DFT results

- Mg5Ti13O30 in Cm: HSE06 computed band gap 0.9 eV
- Rb3Sm2ErS6 in C2/m: HSE06 (remark: 4f levels left out) computed band gap 3.2 eV